DFT results

Co3GaSc4 (P4/mmm), neutral Co-on-Ga antisite (CoGa), 32-site supercell, all Δμ = 0 relative to the elemental phases by BEEF-vdW (remark: doubtful: it includes the strain energy of another functional's geometry) → formation energy 0.55 eV
B6Ba2O12Pb (R-3), neutral Pb interstitial (Pb_i), 42-site supercell, all Δμ = 0 relative to the elemental phases by DFT (LDA) (remark: doubtful: it includes the strain energy of another functional's geometry) → formation energy 1.72 eV
AgCu5P (P4/mmm), neutral Cu vacancy (12-fold site), 28-atom cell, from the pure elements by PET-OMAD-S (machine-learned potential) → formation energy 0.98 eV
CaAg3Ga2 (P6/mmm), neutral Ga vacancy, 36-atom cell, from the pure elements by DFT-HSE06 (remark: doubtful: it includes the strain energy of another functional's geometry) → formation energy 0.70 eV
AsMgRu (Pnma), neutral O interstitial (O_i), 24-site supercell, all Δμ = 0 relative to the elemental phases by DFT-PBEsol → formation energy -1.66 eV
Bi2Sb2Se3Te3, neutral Sb-on-Te antisite (6-fold site) in a sheet, 20-atom cell, from the pure elements by SevenNet-l3i5 (machine-learned potential) → formation energy 0.89 eV
InSn4Sr (Immm), neutral vacancy on the Sr sublattice (VSr), 24-site supercell, all Δμ = 0 relative to the elemental phases by DFT-r2SCAN → formation energy 2.94 eV
AgIn2Sc3 (P4/mmm), neutral N interstitial (N_i), 24-site supercell, all Δμ = 0 relative to the elemental phases by DFT-r2SCAN → formation energy -1.99 eV
LaBiRu2O6 (R3), neutral O vacancy (5-fold site), 30-atom cell, from the pure elements by DFT-HSE06 (remark: doubtful: it includes the strain energy of another functional's geometry) → formation energy 3.72 eV
Li3RhH4 (Cmcm), neutral Li interstitial, 48-atom cell, from the pure elements by MS2 (remark: doubtful: it includes the strain energy of another functional's geometry) → formation energy -0.18 eV
HgSSe2Zn2 (P3m1), neutral S-on-Se antisite (SSe) (next to 1 Hg and 3 Zn), 24-site supercell, all Δμ = 0 relative to the elemental phases by vdW-DF3-opt2 (remark: doubtful: it includes the strain energy of another functional's geometry) → formation energy -0.19 eV
ordered Hg0.4Zn0.6S0.6Se0.4 (R3m), neutral vacancy on the Zn sublattice (VZn) (site 1 of 3), 40-site supercell, all Δμ = 0 relative to the elemental phases by optPBE-vdW (remark: doubtful) → formation energy 2.23 eV
ScIr2In (P4/mmm), neutral Sc vacancy, 32-atom cell, from the pure elements by MACE-MPA-0 (machine-learned potential) → formation energy 4.34 eV
GeSi11 (P31m), neutral Ge-on-Si antisite (site 4 of 5), 36-atom cell, Si-rich by DFT-r2SCAN → formation energy -0.16 eV
Ag2Pd9Sc (P4/mmm), neutral vacancy on the Ag sublattice (VAg), 24-site supercell, all Δμ = 0 relative to the elemental phases by DFT-r2SCAN → formation energy 1.48 eV
Cr4GeSe8 (F-43m), neutral Ge-on-Se antisite (GeSe) (3-fold site), 26-site supercell, all Δμ = 0 relative to the elemental phases by DFT-PBEsol → formation energy 2.17 eV